DFT results

Within DFT (HSE06), Tl2CoMnO6 in P21/c (start: HSE06) is found to have a band gap of the HSE06 run from which G0W0 starts of 1.16 eV.